formula; symmetry; system; theory; remark; result
clean (10-10)-oriented AlN surface; -; "surface Al atom (bonded to 3 N, and to C of the adsorbate; level with the adsorbate-free surface's top heavy atom; one of 2 alike) beside adsorbed HfCp(NMe2)3 (with a ligand detached from its metal), coverage 0.59 per nm²"; r2SCAN+rVV10; "partly dissociated, with a bond stretched by over 18%; at best metastable, as a reacted form is lower"; "Al-N bond length (min) 1.78 Å; d_max(Al–N) 1.90 Å; Al–C bond length to the adsorbate 2.21 Å"
galena (PbS); Fm-3m; boron interstitial defect (B_i); r2SCAN+rVV10 with HSE06 band edges; "a lower state may be missing; this method missed its lab check on levels"; "zero-phonon line for hole capture in charge state +1 0.61 eV; Franck–Condon shift for hole capture at charge +1 0.25 eV; mean phonon energy of the q → q + 1 hole-capture transition with q = +1 42 meV; classical energy barrier for hole capture by multiphonon emission at charge +1 0.14 eV; free-to-bound emission linewidth at 300 K (hole capture in charge state +1) 0.29 eV"
dissociation step Mo(NH2)(CO)4(ad) → Mo(NH2)(CO)3(ad) + CO(ad) on β-Mo2N(001) with mixed Mo/N termination; -; -; rev-vdW-DF2; "this method puts whole depositions too far uphill; a ligand is bound by another atom than usual"; surface reaction energy ΔE, each adsorbate in its own cell 0.00 eV
Zn_4 cluster adsorbed on a freestanding MoS2 monolayer with a top-side S vacancy concentration of 1/16; -; lowest form found, unreacted with the surface; GGA-PBEsol; "the same calculation in r2SCAN+rVV10 missed its lab check; each separated part has a vacancy of its own"; "Eb/n relative to isolated adatoms (positive = attractive) -0.13 eV; dissociation energy for loss of one atom as an isolated adatom -0.34 eV; fragmentation energy into adsorbed clusters of 2 and 2 atoms -0.51 eV"
vacuum-separated HfO2 (-101) slab containing 8 cation layers and constructed from the monoclinic structure (space group P21/c); -; with 4 H2O taken up on each face per 35 Å² cell; r2SCAN+rVV10; not checked against measurements; "surface stress fxx (x along the 5.18 Å cell edge, tensile > 0) 0.46 N/m; τ⊥ (surface stress normal to the 5.18 Å cell edge, tension positive) -0.07 N/m"
dissociation of adsorbed SiCl2CH3 into adsorbed CH3 and SiCl2 on Ni/Si-terminated NiSi(010) (lattice parameters b < a < c); -; -; r2SCAN+rVV10//rev-vdW-DF2; the same calculation in rev-vdW-DF2 missed its lab check; forward activation barrier from the adsorbed reactant 1.05 eV
a-Ga2O3; -; "Ga atom (neighbours O at 1.81, 1.84 and 1.87 Å; H at 1.60 Å; nearest metal Ga at 3.04 Å; 1.6 Å from the defect) at an O vacancy holding two H (charge +2; as one H on metal and a hydroxyl; the missing O was bonded to 3 Ga; nearest metals Ga at 1.8 Å, Ga at 1.9 Å, Ga at 2.3 Å, Ga at 3.0 Å and Ga at 3.7 Å)"; LAK ΔSCF on r2SCAN geometries; "not checked against measurements; a learned potential made the glass; without the cell's charged background, about 0.2 eV higher per unit of positive charge"; Ga 2p XPS binding energy shift vs. the mean over Ga atoms in the defect-free film 0.43 eV
amorphous SiO_x network with stoichiometry x = 1.75 (represented by Si40O70); -; reaction Si-Si + H2 → Si-H + H-Si of one molecule with one Si-Si bond, at one 2.33 Å bond picked for a low transition state and as typical, with the attacked Si bonded to 3 O and 1 Si, and the leaving Si to 2 O and 2 Si at angles of 103°, 113° and 114° to the bond; r2SCAN+rVV10; the glass is a bond-switching model; "calculated E_LUMO − E_HOMO at Γ for the starting cell without the molecule 4.66 eV; calculated supercell band gap at Γ with the unreacted molecule nearby 4.65 eV; calculated gamma-point energy gap of the simulation cell at the TS geometry 4.48 eV; calculated supercell band gap at Γ in the product state 5.60 eV"
wurtzite-structure AlN containing 16.7 at.% magnesium and 16.7 at.% silicon relative to total cations; -; (0001) film at -1% biaxial strain, one quasi-random Al32Mg8Si8N48 cell, uniform polarization reversal through the layered hexagonal structure; GGA-PBEsol; "the same calculation in r2SCAN+rVV10 missed its lab check; real films switch at far lower fields"; "theoretical intrinsic coercivity from the steepest slope of the polarization-reversal path, forward 39.6 MV/cm; backward-switching intrinsic Ec, from the steepest gradient of the energy–polarization path 39.9 MV/cm"
extra O atom at an interstitial site near the amorphous HfO2/amorphous InGaZnO4 interface; -; 4.5 Å into the amorphous InGaZnO4 from interface 2, bonded to 2 O at charge +2, bonded to 1 In + 2 Zn at charge -2, Fermi level at the VBM of amorphous InGaZnO4, against O2 molecules; r²SCAN; "one site in one model; its depth differs with its charge; not checked against measurements"; formation energy, charge state -1 2.07 eV
unfunctionalized RuAl(110); -; ordered monolayer of the phosphonic acid C11H26NO3P (R-PO(OH)2 → RPO3H* + ½ H2, R = 11-aminoundecyl), 3.19 molecules per nm², 2 per cell; optB88-vdW on rev-vdW-DF2 geometries; "this kind of calculation missed its lab check; r2SCAN+rVV10's magnetism here may be an artefact; such changes were mostly too negative; noisy by about 0.05 eV"; change in work function after coating (Δφ) -1.72 eV
the reaction HCHO* → CH2* + O* on Mo(110) precovered with 12.5 CO per nm²; -; 1.12 nm² cell; RPBE//rev-vdW-DF2; the reactant is unbound in this method, so this means little; forward activation barrier from the adsorbed reactant 1.00 eV
θ-Al2O3; C2/m; S on O's site next to a vacancy of O, in the lowest form on its migration path; GGA-PBEsol; "a rival form or path lies close; not checked against measurements"; "trace of the relaxation volume tensor for q = +2, EF at the VBM 15.2 Å³; relaxation volume in charge state +2 with the Fermi level at the conduction band minimum 29.6 Å³"
amorphous Si4O5N2; -; reaction Si-O + HCl → Si-Cl + H-O of one molecule with one Si-O bond, at one 1.64 Å bond picked for a low transition state and for a low product, with the attacked Si bonded to 3 O and 1 N, and the leaving O to 2 Si at an angle of 94° to the bond; r2SCAN+rVV10; a learned potential made the glass; "zero-point contribution to the precursor-state energy (referenced to the gas-phase molecule and pristine glass) 0.05 eV; ZPE correction to the barrier measured from the separated reactants (free gas and empty glass) 0.08 eV; zero-point contribution to the energy of reaction (referenced to the isolated molecule and pristine glass) 0.15 eV"
As diffusion along the coincidence interface of Rh(111) with Al-terminated α-Al2O3(0001); -; matched at 3:1 surface cells, rotated by 30°, Al2O3 strained by -2.2% and -2.2%; r²SCAN; "this method missed its lab check; an idealized interface; the cell's two interfaces act on each other across the thin layer"; "activation energy Q for diffusion parallel to [-101], incl. any defect formation 1.51 eV; activation energy Q for diffusion parallel to [1-21], incl. any defect formation 1.51 eV; minimum activation energy over directions, referenced to bulk diffusion -1.23 eV; Ea,gb(min) − Ea,bulk + ΔE_seg -1.78 eV"
HfZrO4; Pc; complex of a lanthanum substitutional on zirconium and an aluminum substitutional on hafnium (LaZr–AlHf), polar orthorhombic phase, Hf and Zr in alternate (001) planes, charge -1, spin 1/2, about C1 symmetry, nucleus: Zr with 7 O at 2.06 to 2.28 Å, 2.14 Å from the atom with the most spin; HSE; "this charge is never the stable one; the isotropic part is numerically unsure by about 3 MHz; the isotropic part lacks core polarization"; "smallest-magnitude principal value of the ⁹¹Zr hyperfine tensor 13.7 MHz; A(⁹¹Zr) principal value (middle in magnitude) 14.6 MHz; zirconium-91 principal hyperfine coupling (largest in magnitude) 14.8 MHz"